{"compound": "ScFe3Si2", "space_group": "P6/mmm", "method": "r²SCAN", "net spin moment [μB/atom]": 0.0}
{"compound": "Cu11Ge4Ni (010)", "space_group": "P21/m", "method": "r²SCAN", "remark": "on (010), next to Cu and Ni", "r2SCAN final-state (FS) energy of H2 split into neighbouring adsorbates [eV]": -0.97}
{"compound": "LaZn3Al2", "space_group": "Cmmm", "method": "r²SCAN", "volume per atom [A^3/atom]": 19}
{"compound": "Ag3TaTe4", "space_group": "P-43m", "method": "HSE06", "calculated E_g (direct) [eV]": 2.32}